Calculated properties

Task: estimate the HSE06 result for the (100) surface of LaRuAsO (P4/nmm) (6.1 Å film).
Answer: density of states within about 0.2 eV of the Fermi level 0.214 states/eV per atom

Q: What does r2SCAN+D3(BJ) give for a two-dimensional structure of ZrNiBi (Cmcm) (2L)?
A: The density of states within about 0.2 eV of the Fermi level is 0.540 states/eV per atom.